r2SCAN on HSE06 geometries run on baddeleyite (ZrO2), zirconium-site nickel, charge +1, spin 1/2, about C1 symmetry, nucleus: Zr with 7 O at 2.03 to 2.47 Å, 2.47 Å from the atom with the most spin (remark: hardly checked against measurements for such a metal; a lower, rearranged state exists; the isotropic part lacks core polarization; in a test radical the isotropic part was over 25% off the all-electron value) finished: anisotropic component (A∥ − A_iso)/2 of the ⁹¹Zr hyperfine tensor = 0.44 MHz
DD-PBE0 on HSE06 geometries run on polar orthorhombic HfO2 [Pca21], hafnium-site zirconium neighboring a vacancy on the oxygen sublattice, charge +1, spin 1/2, on the O site with 3 Hf at a mean 2.10 Å, about C1 symmetry, nucleus: Zr with 6 O at 2.11 to 2.21 Å, part of the defect and with the most spin (remark: the electron may be partly the host's own; the isotropic part lacks core polarization) finished: anisotropic component (A∥ − A_iso)/2 of the ⁹¹Zr hyperfine tensor = -15.4 MHz
HSE06 run on ZrSiO4 [I41/amd], oxygen-site fluorine neighboring a hydrogen interstitial, charge +1, spin 1/2, about C1 symmetry, nucleus: Zr with 7 O at 2.12 to 2.49 Å and 1 F at 2.35 Å, with the most spin (remark: hardly checked against measurements for such a metal; this charge is never the stable one; the orbital term is left out, and may be large; the isotropic part lacks core polarization) finished: anisotropic component (A∥ − A_iso)/2 of the ⁹¹Zr hyperfine tensor = 27.4 MHz
DD-PBE0 on HSE06 geometries run on ordered Hf0.5Zr0.5O2 [Pc], hafnium-site gallium neighboring hafnium-site titanium, polar orthorhombic phase, Hf and Zr in alternate (001) planes, charge 0, spin 1/2, about C1 symmetry, nucleus: Zr with 7 O at 2.03 to 2.25 Å, 2.18 Å from the atom with the most spin (remark: hardly checked against measurements for such a metal; a lower, rearranged state exists; the isotropic part lacks core polarization) finished: anisotropic component (A∥ − A_iso)/2 of the ⁹¹Zr hyperfine tensor = -0.37 MHz